Computed values

compound & symmetry & functional & density of states within about 0.2 eV of the Fermi energy [states/eV per atom] \\
\hline
Sr$_{4}$IrAg$_{3}$ & R$\bar{3}$m, #166 & LDA & 0.500 \\
Mo$_{4}$Ru$_{5}$Ag & C2/m, #12 & HISS & 0.415 \\